Computed values

Calculations on CoO4V (Cmcm) (evaluated at temperature T = 300 K) with r²SCAN+U yield an upper cut-off frequency enclosing 50% of the integrated spectral thermal conductivity κ(ω) for 100 nm grains of 135 cm⁻¹ and an upper cut-off frequency enclosing 90% of the integrated spectral thermal conductivity κ(ω) for 100 nm grains of 311 cm⁻¹. With r²SCAN+U, we obtain for As2Ba2CoO8 (P-1) (evaluated at temperature T = 600 K) an upper cut-off frequency enclosing 50% of the integrated spectral thermal conductivity κ(ω) for 100 nm grains of 47 cm⁻¹ and an upper cut-off frequency enclosing 90% of the integrated spectral thermal conductivity κ(ω) for 100 nm grains of 214 cm⁻¹. With r²SCAN+rVV10, we obtain for CuGaHg2Se4 (I-42m) (evaluated at temperature T = 300 K) an upper cut-off frequency enclosing 50% of the integrated spectral thermal conductivity κ(ω) for 100 nm grains of 51 cm⁻¹ and an upper cut-off frequency enclosing 90% of the integrated spectral thermal conductivity κ(ω) for 100 nm grains of 97 cm⁻¹. With r²SCAN+U, we obtain for Na3Ni(CO3)(PO4) (P21/m) (at 300 K) an upper cut-off frequency enclosing 50% of the integrated spectral thermal conductivity κ(ω) for 100 nm grains of 68 cm⁻¹ and an upper cut-off frequency enclosing 90% of the integrated spectral thermal conductivity κ(ω) for 100 nm grains of 213 cm⁻¹. Calculations on Al2As4Ba2Sr (C2/m) (evaluated at temperature T = 600 K) with r²SCAN+rVV10 yield an upper cut-off frequency enclosing 50% of the integrated spectral thermal conductivity κ(ω) for 100 nm grains of 51 cm⁻¹ and an upper cut-off frequency enclosing 90% of the integrated spectral thermal conductivity κ(ω) for 100 nm grains of 136 cm⁻¹. Calculations on half-Heusler AsCoHf (evaluated at temperature T = 300 K) with DFT-r2SCAN yield an upper cut-off frequency enclosing 50% of the integrated spectral thermal conductivity κ(ω) for 100 nm grains of 89 cm⁻¹ and an upper cut-off frequency enclosing 90% of the integrated spectral thermal conductivity κ(ω) for 100 nm grains of 205 cm⁻¹. With DFT-r2SCAN, we obtain for BaMgS3Zn (Cmcm) (evaluated at temperature T = 300 K) an upper cut-off frequency enclosing 50% of the integrated spectral thermal conductivity κ(ω) for 100 nm grains of 74 cm⁻¹ and an upper cut-off frequency enclosing 90% of the integrated spectral thermal conductivity κ(ω) for 100 nm grains of 191 cm⁻¹. Calculations on ScSe2 (C2/m) (at 300 K) with DFT-r2SCAN yield an upper cut-off frequency enclosing 50% of the integrated spectral thermal conductivity κ(ω) for 100 nm grains of 68 cm⁻¹ and an upper cut-off frequency enclosing 90% of the integrated spectral thermal conductivity κ(ω) for 100 nm grains of 165 cm⁻¹. With r²SCAN+U, we obtain for LaO8P2Ti (C2) (evaluated at temperature T = 300 K) an upper cut-off frequency enclosing 50% of the integrated spectral thermal conductivity κ(ω) for 100 nm grains of 80 cm⁻¹ and an upper cut-off frequency enclosing 90% of the integrated spectral thermal conductivity κ(ω) for 100 nm grains of 335 cm⁻¹. With DFT-r2SCAN, we obtain for CsPdAlF6 (Pnma) (at 300 K) an upper cut-off frequency enclosing 50% of the integrated spectral thermal conductivity κ(ω) for 100 nm grains of 155 cm⁻¹ and an upper cut-off frequency enclosing 90% of the integrated spectral thermal conductivity κ(ω) for 100 nm grains of 540 cm⁻¹. With DFT-r2SCAN, we obtain for Bi2DyIO4 (P4/mmm) (evaluated at temperature T = 300 K) an upper cut-off frequency enclosing 50% of the integrated spectral thermal conductivity κ(ω) for 100 nm grains of 73 cm⁻¹ and an upper cut-off frequency enclosing 90% of the integrated spectral thermal conductivity κ(ω) for 100 nm grains of 306 cm⁻¹. With r²SCAN+U, we obtain for CoO6RuSr3 (C2/c) (evaluated at temperature T = 300 K) an upper cut-off frequency enclosing 50% of the integrated spectral thermal conductivity κ(ω) for 100 nm grains of 69 cm⁻¹ and an upper cut-off frequency enclosing 90% of the integrated spectral thermal conductivity κ(ω) for 100 nm grains of 184 cm⁻¹. Calculations on In2Te4V (P-3m1) (evaluated at temperature T = 600 K) with r²SCAN+rVV10 yield an upper cut-off frequency enclosing 50% of the integrated spectral thermal conductivity κ(ω) for 100 nm grains of 42 cm⁻¹ and an upper cut-off frequency enclosing 90% of the integrated spectral thermal conductivity κ(ω) for 100 nm grains of 76 cm⁻¹. Calculations on BaGd2S4 (Pnma) (evaluated at temperature T = 600 K) with r²SCAN+rVV10 yield an upper cut-off frequency enclosing 50% of the integrated spectral thermal conductivity κ(ω) for 100 nm grains of 50 cm⁻¹ and an upper cut-off frequency enclosing 90% of the integrated spectral thermal conductivity κ(ω) for 100 nm grains of 107 cm⁻¹. Calculations on Ba6S14Zn6Zr (I4/mcm) (evaluated at temperature T = 600 K) with r²SCAN+rVV10 yield an upper cut-off frequency enclosing 50% of the integrated spectral thermal conductivity κ(ω) for 100 nm grains of 40 cm⁻¹ and an upper cut-off frequency enclosing 90% of the integrated spectral thermal conductivity κ(ω) for 100 nm grains of 280 cm⁻¹. With DFT-r2SCAN, we obtain for Cu2O5W (C2/m) (evaluated at temperature T = 300 K) an upper cut-off frequency enclosing 50% of the integrated spectral thermal conductivity κ(ω) for 100 nm grains of 47 cm⁻¹ and an upper cut-off frequency enclosing 90% of the integrated spectral thermal conductivity κ(ω) for 100 nm grains of 269 cm⁻¹.